Calculated properties

When a Zn atom (neighbours O at 1.85, 1.97 and 1.99 Å; nearest metal Zn at 2.85 Å; 2.02 Å from the defect) at an O vacancy (charge +1; the missing O was bonded to 2 In and 2 Zn; nearest metals In at 1.8 Å, Zn at 2.0 Å, In at 2.6 Å, Zn at 3.0 Å and Zn at 3.0 Å) in amorphous In-Zn oxide (In:Zn = 1:2) is calculated with HSE06 on r2SCAN geometries (remark: a learned potential made the glass; this form is never the stable one in HSE06), the s-channel spin population in the atom's projector augmented-wave sphere is 0.023 electrons, the p-orbital spin population in the atom's PAW sphere is 0.033 electrons and the spin-up minus spin-down d occupation in the atom's PAW sphere is 0.010 electrons. When a Ga atom (neighbours O at 1.86, 1.89, 1.89, 1.98 and 2.18 Å; nearest metal Zn at 2.91 Å; 4.01 Å from the defect) at interstitial H (charge 0; as H on metal; nearest metals Zn at 1.7 Å, Ga at 2.4 Å, In at 2.7 Å, Zn at 2.8 Å and Ga at 2.9 Å) in InGaZnO4 with an amorphous structure is calculated with DFT-r2SCAN (remark: a learned potential made the glass; the structure isn't a minimum in HSE06; this form is never the stable one in HSE06), the s-channel spin population in the atom's projector augmented-wave sphere is -0.001 electrons, the p-orbital spin population in the atom's PAW sphere is 0.000 electrons and the spin-up minus spin-down d occupation in the atom's PAW sphere is 0.001 electrons. When an O atom (neighbours Zn at 1.99 Å (which has 5 O), In at 2.07 Å (5 O), In at 2.10 Å (6 O); 3.23 Å from the defect) at an O vacancy (charge +1; the missing O was bonded to 1 In and 2 Ga; nearest metals Ga at 1.7 Å, In at 2.0 Å, Ga at 2.4 Å, Zn at 2.7 Å and Ga at 3.6 Å) in amorphous In-Ga-Zn oxide (In:Ga:Zn = 1:2:1) is calculated with HSE06 on r2SCAN geometries (remark: a learned potential made the glass; this form is never the stable one in HSE06), the s-channel spin population in the atom's projector augmented-wave sphere is 0.003 electrons and the p-orbital spin population in the atom's PAW sphere is 0.043 electrons. We ran LAK on r2SCAN geometries on a Ga atom (neighbours O at 1.82, 1.86 and 1.93 Å; nearest metal Ga at 3.13 Å; 1.81 Å from the defect) with the most spin in its sphere at an O vacancy (charge +1; the missing O was bonded to 3 Ga; nearest metals Ga at 1.8 Å, Ga at 2.0 Å, Ga at 2.3 Å, Ga at 3.2 Å and Ga at 3.7 Å) in non-crystalline Ga-Zn oxide of metal composition Ga:Zn = 5:1 (remark: a learned potential made the glass; this form is never the stable one in HSE06) and found that its s-channel spin population in the atom's projector augmented-wave sphere is 0.123 electrons, its p-orbital spin population in the atom's PAW sphere is 0.110 electrons and its spin-up minus spin-down d occupation in the atom's PAW sphere is 0.004 electrons. When an H atom (neighbours Ga at 1.55 Å (which has 3 O), Ga at 2.00 Å (4 O); nearest O at 2.24 and 2.72 Å) at an O vacancy holding one H (charge 0; as H on metal; the missing O was bonded to 3 Ga; nearest metals Ga at 1.9 Å, Ga at 1.9 Å, Ga at 2.5 Å, Ga at 3.3 Å and Ga at 3.3 Å) in amorphous mixed oxide of indium, gallium and zinc in the atomic proportions 1:3:2 is calculated with DFT-r2SCAN (remark: a learned potential made the glass; this form is never the stable one in HSE06), the s-channel spin population in the atom's projector augmented-wave sphere is 0.001 electrons. When an O atom (neighbours Zn at 1.97 Å (which has 3 O), Zn at 1.99 Å (4 O), Zn at 2.00 Å (4 O), In at 2.33 Å (6 O); 2.31 Å from the defect) at an O vacancy (charge +1; the missing O was bonded to 4 Zn; nearest metals Zn at 1.8 Å, Zn at 1.8 Å, Zn at 1.9 Å, Zn at 2.1 Å and Ga at 3.4 Å) in amorphous mixed oxide of indium, gallium and zinc in the atomic proportions 5:1:6 is calculated with HSE06 on r2SCAN geometries (remark: a learned potential made the glass; it may ionize in a larger cell; this form is never the stable one in HSE06), the s-channel spin population in the atom's projector augmented-wave sphere is 0.006 electrons and the p-orbital spin population in the atom's PAW sphere is 0.036 electrons. We ran LAK on r2SCAN geometries on an O atom (neighbours In at 2.06 Å (which has 5 O), In at 2.07 Å (5 O), In at 2.14 Å (5 O); 1.8 Å from the defect) at an O vacancy holding one H (charge 0; as H on metal; the missing O was bonded to 4 In; nearest metals In at 1.9 Å, In at 2.0 Å, In at 2.4 Å, In at 3.8 Å and In at 3.8 Å) in non-crystalline In-Ga oxide of metal composition In:Ga = 3:1 (remark: a learned potential made the glass; it may ionize in a larger cell; this form is never the stable one in HSE06) and found that its s-channel spin population in the atom's projector augmented-wave sphere is 0.006 electrons and its p-orbital spin population in the atom's PAW sphere is 0.035 electrons. When a Zn atom (neighbours O at 1.95, 2.01, 2.05 and 2.26 Å; nearest metal Ga at 2.81 Å; 1.78 Å from the defect) at an O vacancy (charge +1; the missing O was bonded to 2 Ga and 1 Zn; nearest metals Zn at 1.8 Å, Ga at 1.8 Å, Ga at 2.3 Å, Zn at 3.5 Å and In at 3.6 Å) in amorphous mixed oxide of indium, gallium and zinc in the atomic proportions 1:4:1 is calculated with DFT-r2SCAN (remark: a learned potential made the glass; this form is never the stable one in HSE06), the s-channel spin population in the atom's projector augmented-wave sphere is 0.033 electrons, the p-orbital spin population in the atom's PAW sphere is 0.043 electrons and the spin-up minus spin-down d occupation in the atom's PAW sphere is 0.018 electrons. When an H atom (neighbours Ga at 1.55 Å (which has 3 O); nearest O at 2.65 and 2.82 Å) at an O vacancy holding one H (charge 0; as H on metal; the missing O was bonded to 3 Ga; nearest metals Ga at 1.7 Å, Ga at 1.9 Å, Ga at 2.1 Å, Zn at 2.6 Å and Zn at 3.4 Å) in amorphous Ga-Zn oxide (Ga:Zn = 1:2) is calculated with HSE06 on r2SCAN geometries (remark: a learned potential made the glass; it may ionize in a larger cell; this form is never the stable one in HSE06), the s-channel spin population in the atom's projector augmented-wave sphere is 0.013 electrons. We ran HSE06 on r2SCAN geometries on a Ga atom (neighbours O at 1.85, 1.85 and 1.86 Å; nearest metal Ga at 3.10 Å; 1.73 Å from the defect) with the most spin in its sphere at an O vacancy (charge +1; the missing O was bonded to 1 In, 1 Ga and 2 Zn; nearest metals Ga at 1.7 Å, Zn at 2.2 Å, In at 2.4 Å, Zn at 2.9 Å and Ga at 3.2 Å) in amorphous mixed oxide of indium, gallium and zinc in the atomic proportions 1:1:2 (remark: a learned potential made the glass; this form is never the stable one in HSE06) and found that its s-channel spin population in the atom's projector augmented-wave sphere is 0.085 electrons, its p-orbital spin population in the atom's PAW sphere is 0.105 electrons and its spin-up minus spin-down d occupation in the atom's PAW sphere is 0.009 electrons. We ran HSE06 on r2SCAN geometries on a Ga atom (neighbours O at 1.83, 1.90, 2.01, 2.03 and 2.07 Å; nearest metal Ga at 2.98 Å; 2.09 Å from the defect) at an O vacancy (charge +1; the missing O was bonded to 1 In and 3 Ga; nearest metals Ga at 2.1 Å, In at 2.1 Å, Ga at 2.2 Å, Ga at 2.4 Å and Ga at 3.2 Å) in amorphous In-Ga oxide (In:Ga = 1:2) (remark: a learned potential made the glass; it may ionize in a larger cell; this form is never the stable one in HSE06) and found that its s-channel spin population in the atom's projector augmented-wave sphere is 0.007 electrons, its p-orbital spin population in the atom's PAW sphere is 0.006 electrons and its spin-up minus spin-down d occupation in the atom's PAW sphere is 0.001 electrons. We ran DFT-r2SCAN on a Ga atom (neighbours O at 1.88, 1.88, 1.96 and 2.00 Å; nearest metal In at 3.00 Å; 2.04 Å from the defect) at an O vacancy (charge +1; the missing O was bonded to 1 In and 2 Ga; nearest metals In at 2.0 Å, Ga at 2.0 Å, Ga at 3.1 Å, Ga at 3.1 Å and Ga at 3.5 Å) in non-crystalline In-Ga oxide of metal composition In:Ga = 1:5 (remark: a learned potential made the glass; this form is never the stable one in HSE06) and found that its s-channel spin population in the atom's projector augmented-wave sphere is 0.052 electrons, its p-orbital spin population in the atom's PAW sphere is 0.055 electrons and its spin-up minus spin-down d occupation in the atom's PAW sphere is 0.011 electrons. We ran LAK on r2SCAN geometries on an O atom (neighbours In at 2.11 Å (which has 5 O), In at 2.14 Å (6 O), In at 2.15 Å (4 O), In at 2.17 Å (5 O); 2.64 Å from the defect) at an O vacancy (charge +1; the missing O was bonded to 4 In; nearest metals In at 2.0 Å, In at 2.4 Å, In at 2.6 Å, In at 2.6 Å and Zn at 3.3 Å) in amorphous mixed oxide of indium, gallium and zinc in the atomic proportions 5:1:3 (remark: a learned potential made the glass; it may ionize in a larger cell) and found that its s-channel spin population in the atom's projector augmented-wave sphere is 0.009 electrons and its p-orbital spin population in the atom's PAW sphere is 0.052 electrons. When an O atom (neighbours Zn at 2.00 Å (which has 4 O), Zn at 2.05 Å (4 O), In at 2.14 Å (5 O), In at 2.29 Å (4 O); 2.5 Å from the defect) at an O vacancy (charge +1; the missing O was bonded to 3 In and 1 Ga; nearest metals In at 2.0 Å, In at 2.2 Å, In at 2.3 Å, Ga at 2.9 Å and Zn at 3.2 Å) in amorphous mixed oxide of indium, gallium and zinc in the atomic proportions 3:1:2 is calculated with HSE06 on r2SCAN geometries (remark: a learned potential made the glass; this form is never the stable one in HSE06), the s-channel spin population in the atom's projector augmented-wave sphere is 0.010 electrons and the p-orbital spin population in the atom's PAW sphere is 0.088 electrons. When a Ga atom (neighbours O at 1.82, 1.84 and 1.88 Å; nearest metal Ga at 2.72 Å; 2.82 Å from the defect) with the most spin in its sphere at an O vacancy holding one H (charge 0; as H on metal; the missing O was bonded to 1 Ga and 3 Zn; nearest metals Ga at 1.8 Å, Zn at 1.9 Å, Zn at 2.4 Å, Zn at 2.7 Å and Ga at 2.9 Å) in amorphous mixed oxide of indium, gallium and zinc in the atomic proportions 1:3:6 is calculated with LAK on r2SCAN geometries (remark: a learned potential made the glass; it may ionize in a larger cell; this form is never the stable one in HSE06), the s-channel spin population in the atom's projector augmented-wave sphere is 0.069 electrons, the p-orbital spin population in the atom's PAW sphere is 0.069 electrons and the spin-up minus spin-down d occupation in the atom's PAW sphere is 0.016 electrons. We ran LAK on r2SCAN geometries on an In atom (neighbours O at 2.11, 2.12, 2.17, 2.18 and 2.22 Å; nearest metal Ga at 3.00 Å; 2.24 Å from the defect) at an O vacancy (charge +1; the missing O was bonded to 4 In; nearest metals In at 2.1 Å, In at 2.2 Å, In at 2.6 Å, In at 2.6 Å and In at 3.7 Å) in amorphous In-Ga-Zn oxide (In:Ga:Zn = 3:1:1) (remark: a learned potential made the glass; the structure isn't a minimum in HSE06; it may ionize in a larger cell; this form is never the stable one in HSE06) and found that its s-channel spin population in the atom's projector augmented-wave sphere is 0.027 electrons, its p-orbital spin population in the atom's PAW sphere is 0.020 electrons and its spin-up minus spin-down d occupation in the atom's PAW sphere is 0.006 electrons.